{"compound": "Sr2CuAl7", "space_group": "P-4m2", "method": "r²SCAN", "crystal density [g/cm^3]": 3.33, "E_compound − E_competing phases [meV per atom]": 43, "cohesion energy [eV atom⁻¹]": 3.51, "electronic density of states at the Fermi level N(EF) [per eV per atom]": 0.26}
{"compound": "PbGa2O4", "space_group": "Ama2", "method": "r²SCAN", "crystal density [g/cm^3]": 6.43, "E_compound − E_competing phases [meV per atom]": 1, "cohesion energy [eV atom⁻¹]": 4.68}
{"compound": "SrInBi", "space_group": "P4/nmm", "method": "r2SCAN+rVV10", "crystal density [g/cm^3]": 6.33, "E_compound − E_competing phases [meV per atom]": 149, "cohesion energy [eV atom⁻¹]": 2.96, "electronic density of states at the Fermi level N(EF) [per eV per atom]": 0.38}
{"compound": "Sc4Sb3S", "space_group": "Cmmm", "method": "PBEsol", "crystal density [g/cm^3]": 5.30, "E_compound − E_competing phases [meV per atom]": 57, "electronic density of states at the Fermi level N(EF) [per eV per atom]": 0.33}
{"compound": "Ag16Sn7WSe16S8", "space_group": "Pm", "method": "r2SCAN+rVV10", "crystal density [g/cm^3]": 5.71, "E_compound − E_competing phases [meV per atom]": 86, "cohesion energy [eV atom⁻¹]": 3.39}
{"compound": "NaInTe2", "space_group": "R-3m", "method": "r2SCAN+rVV10", "crystal density [g/cm^3]": 5.49, "E_compound − E_competing phases [meV per atom]": 32, "cohesion energy [eV atom⁻¹]": 2.88}
{"compound": "CaY2Te4", "space_group": "P2/m", "method": "r²SCAN", "crystal density [g/cm^3]": 4.95, "E_compound − E_competing phases [meV per atom]": 11, "cohesion energy [eV atom⁻¹]": 4.53}
{"compound": "cubic Laves phase YNi2", "method": "r²SCAN", "crystal density [g/cm^3]": 7.59, "E_compound − E_competing phases [meV per atom]": 5, "cohesion energy [eV atom⁻¹]": 4.84, "electronic density of states at the Fermi level N(EF) [per eV per atom]": 0.39}
{"compound": "monoclinic magnesium wolframate", "method": "r²SCAN", "crystal density [g/cm^3]": 6.89, "E_compound − E_competing phases [meV per atom]": -99, "cohesion energy [eV atom⁻¹]": 6.16, "experimental value": "density = 6.89 g/cm³"}
{"compound": "BiSb2Te3", "space_group": "P-3m1", "method": "r²SCAN", "crystal density [g/cm^3]": 6.72, "cohesion energy [eV atom⁻¹]": 2.47, "electronic density of states at the Fermi level N(EF) [per eV per atom]": 0.022}
{"compound": "Ti3NiC", "space_group": "Cmcm", "method": "r²SCAN", "crystal density [g/cm^3]": 5.41, "E_compound − E_competing phases [meV per atom]": 19, "cohesion energy [eV atom⁻¹]": 5.85, "electronic density of states at the Fermi level N(EF) [per eV per atom]": 0.66}
{"compound": "Ca5In2As6", "space_group": "Pbam", "method": "r²SCAN", "crystal density [g/cm^3]": 4.43, "E_compound − E_competing phases [meV per atom]": 0, "cohesion energy [eV atom⁻¹]": 3.61}
{"compound": "Sc3OsC4", "space_group": "Immm", "method": "r2SCAN+rVV10", "crystal density [g/cm^3]": 6.76, "E_compound − E_competing phases [meV per atom]": -5, "cohesion energy [eV atom⁻¹]": 7.08, "electronic density of states at the Fermi level N(EF) [per eV per atom]": 0.29}
{"compound": "La2Mo3O12 (lanthanum(III) molybdate)", "space_group": "C2/c", "method": "r²SCAN", "crystal density [g/cm^3]": 4.87, "E_compound − E_competing phases [meV per atom]": -7, "cohesion energy [eV atom⁻¹]": 6.20, "experimental value": "density = 4.77 g/cm³ (given as specific gravity)"}
{"compound": "MgInGaS4", "space_group": "P4_122", "method": "r2SCAN+rVV10", "crystal density [g/cm^3]": 3.93, "E_compound − E_competing phases [meV per atom]": 29, "cohesion energy [eV atom⁻¹]": 3.87}
{"compound": "α-Zr", "space_group": "P63/mmc", "method": "r²SCAN", "crystal density [g/cm^3]": 6.45, "E_compound − E_competing phases [meV per atom]": 12, "cohesion energy [eV atom⁻¹]": 5.68, "electronic density of states at the Fermi level N(EF) [per eV per atom]": 0.76, "experimental value": "density = 6.49 g/cm³ (hexagonal), cohesive energy = 6.32 eV per atom (standard sublimation enthalpy)"}
{"compound": "BaCuTeF", "space_group": "P4/nmm", "method": "r2SCAN+rVV10", "crystal density [g/cm^3]": 6.39, "E_compound − E_competing phases [meV per atom]": -12, "cohesion energy [eV atom⁻¹]": 4.58}
{"compound": "La10Pb3Sb3", "space_group": "P-62m", "method": "r2SCAN+rVV10", "crystal density [g/cm^3]": 7.29, "E_compound − E_competing phases [meV per atom]": 18, "cohesion energy [eV atom⁻¹]": 4.71, "electronic density of states at the Fermi level N(EF) [per eV per atom]": 0.63}
{"compound": "Zr6C5", "space_group": "C2/m", "method": "r²SCAN", "crystal density [g/cm^3]": 6.39, "E_compound − E_competing phases [meV per atom]": -15, "cohesion energy [eV atom⁻¹]": 7.54, "electronic density of states at the Fermi level N(EF) [per eV per atom]": 0.23}
{"compound": "tetragonal SRO327", "method": "r²SCAN", "crystal density [g/cm^3]": 6.08, "E_compound − E_competing phases [meV per atom]": 6, "cohesion energy [eV atom⁻¹]": 5.38, "electronic density of states at the Fermi level N(EF) [per eV per atom]": 0.18}
{"compound": "LiSnF5", "space_group": "C2/c", "method": "r²SCAN", "crystal density [g/cm^3]": 3.77, "E_compound − E_competing phases [meV per atom]": 36, "cohesion energy [eV atom⁻¹]": 4.14}
{"compound": "Zr3CAs", "space_group": "Cmcm", "method": "r²SCAN", "crystal density [g/cm^3]": 6.93, "E_compound − E_competing phases [meV per atom]": -44, "cohesion energy [eV atom⁻¹]": 6.61, "electronic density of states at the Fermi level N(EF) [per eV per atom]": 0.39}
{"compound": "Sr16Y7Bi8GeO48", "space_group": "P1", "method": "r2SCANh", "crystal density [g/cm^3]": 6.46, "E_compound − E_competing phases [meV per atom]": 34}
{"compound": "Zr7Ta8GaC16", "space_group": "P-1", "method": "r²SCAN", "crystal density [g/cm^3]": 10.25, "cohesion energy [eV atom⁻¹]": 7.87, "electronic density of states at the Fermi level N(EF) [per eV per atom]": 0.243}
{"compound": "LiTa2N3", "space_group": "Immm", "method": "r²SCAN", "crystal density [g/cm^3]": 11.42, "E_compound − E_competing phases [meV per atom]": 45, "cohesion energy [eV atom⁻¹]": 6.61, "electronic density of states at the Fermi level N(EF) [per eV per atom]": 0.26}
{"compound": "Na3BrCl2", "space_group": "P-3m1", "method": "r²SCAN", "crystal density [g/cm^3]": 2.60, "E_compound − E_competing phases [meV per atom]": 6, "cohesion energy [eV atom⁻¹]": 3.19}
{"compound": "LaPd3P2", "space_group": "C2/m", "method": "r²SCAN", "crystal density [g/cm^3]": 8.31, "E_compound − E_competing phases [meV per atom]": 20, "cohesion energy [eV atom⁻¹]": 4.83, "electronic density of states at the Fermi level N(EF) [per eV per atom]": 0.42}
{"compound": "NaLi2Sb", "space_group": "Fm-3m", "method": "r2SCAN+rVV10", "crystal density [g/cm^3]": 3.38, "E_compound − E_competing phases [meV per atom]": -15, "cohesion energy [eV atom⁻¹]": 2.49}
{"compound": "Th2RuAl3", "space_group": "P6_3/mmc", "method": "r²SCAN", "crystal density [g/cm^3]": 8.82, "E_compound − E_competing phases [meV per atom]": 51, "cohesion energy [eV atom⁻¹]": 5.36, "electronic density of states at the Fermi level N(EF) [per eV per atom]": 0.65}
{"compound": "Zr2SnO6", "space_group": "C2/m", "method": "r2SCAN+U", "crystal density [g/cm^3]": 6.35, "E_compound − E_competing phases [meV per atom]": 81}
{"compound": "BaHfF6 (barium hexafluorohafnate)", "space_group": "Cmme", "method": "r²SCAN", "crystal density [g/cm^3]": 6.01, "E_compound − E_competing phases [meV per atom]": 9, "cohesion energy [eV atom⁻¹]": 5.89}
{"compound": "Tl2Au2P2Se6", "space_group": "C2/m", "method": "r²SCAN", "crystal density [g/cm^3]": 6.81, "E_compound − E_competing phases [meV per atom]": -7, "cohesion energy [eV atom⁻¹]": 3.02}